Computed values

## Ta3O6N in Cc, (111) surface
r²SCAN+rVV10 results
surface energy: 1.35 J/m2

## Ti4NbOs in C2/m, (201) surface
DFT-r2SCAN results
work function: 3.75 eV

## Zr2ZnGa5 in I4/mmm
DFT-r2SCAN results
formation energy: -0.52 eV/atom

## rhombohedral Pb2GaTaO6 (lead gallium tantalum oxide) in R3, (11-20) surface plane
DFT-r2SCAN results
surface energy: 0.87 J/m2

## rhombohedral Ti9Ta7N24 (titanium tantalum nitride) in R-3
DFT-r2SCAN results
volume: 11.0 Å³/atom

## monoclinic Nd2GeO4 in C2/m
DFT-r2SCAN results
volume: 16.4 Å³/atom

## trigonal SrSnGe (strontium tin germanide) in P3m1
r²SCAN+rVV10 results
density: 5.36 g/cm³
energy above competing phases: 2 meV/atom
cohesive energy: 3.76 eV/atom
states at Fermi level: 0.07 per eV per atom

## tetragonal Ag-Ti-Al compound Ag2TiAl in P4mm
DFT-r2SCAN results
density: 7.25 g/cm³
energy above competing phases: 38 meV/atom
cohesive energy: 3.69 eV/atom
states at Fermi level: 0.36 per eV per atom

## rhombohedral Ti6PoS14 in R-3, (0001) surface plane
r²SCAN+rVV10 results
surface energy: 0.10 J/m2

## monoclinic YMnFeO4 (yttrium manganese iron oxide) in P2/m
DFT-r2SCAN results
bulk modulus: 152 GPa

## tetragonal TlGaSe2 (thallium gallium selenide) in I4/mcm
r²SCAN+rVV10 results
magnetic moment: 0.00 μB/atom

## Mg12TiV5O18 in C2/m
r²SCAN+U results
bulk modulus: 171 GPa

## monoclinic K3AlTe3 (potassium aluminum telluride) in P21/c
r²SCAN+rVV10 results
density: 3.26 g/cm³
energy above competing phases: -55 meV/atom
cohesive energy: 3.12 eV/atom

## AgSbO3 in Cmcm
SCAN results
magnetic moment: 0.00 μB/atom

## Sr2Ca2Be3(SO4)F12 in P1
r²SCAN+rVV10 results
magnetic moment: 0.00 μB/atom

## trigonal BaHf2N3 (barium hafnium nitride) in P-3m1
DFT-PBEsol results
shear modulus: 124 GPa
Young's modulus: 302 GPa

## monoclinic NaAgAl2(CO3)2(OH)4 in C2/m
QSGW results
theoretical band gap: 8.02 eV

## tetragonal Fe-Ir-Al compound Fe2IrAl2 in I4/mmm, (110) surface plane
DFT-r2SCAN results
work function: 4.87 eV

## hexagonal AgPb4V3O12 (silver lead vanadium oxide) in P63, (21-31) surface plane
DFT-r2SCAN results
remark: perhaps lowered by a distortion
surface energy: 0.41 J/m2

## orthorhombic SrCa2CuZn2Si3 in Cmcm
DFT (LDA) results
formation energy: -0.47 eV/atom

## NaTlCaLu4O8 in P2/c
DFT-r2SCAN results
magnetic moment: 0.00 μB/atom

## rhombohedral Ir-Pt-Sn compound Ir3PtSn4 in R3
DFT-r2SCAN results
magnetic moment: 0.00 μB/atom

## barite-type SrBeF4, (110) surface plane
DFT-r2SCAN results
surface energy: 0.50 J/m2

## orthorhombic WCoSi (tungsten cobalt silicide) in Pnma
DFT-r2SCAN results
spin polarisation of the current, negative for the minority spin: 0.00 %
lowest plasma frequency of any direction: 1.94 eV
highest plasma frequency of any direction: 2.19 eV
resistivity times mean free path: 25.7 10⁻¹⁶ Ω m²
resistivity times mean free path, along the best axis: 24.0 10⁻¹⁶ Ω m²
resistivity times mean free path, along the worst axis: 29.8 10⁻¹⁶ Ω m²